{"compound": "F/Si(111) at −2% strain", "method": "VASP (PBE)", "remark": "counted from the hydrogen-terminated face", "change in surface stress [N/m]": -0.420}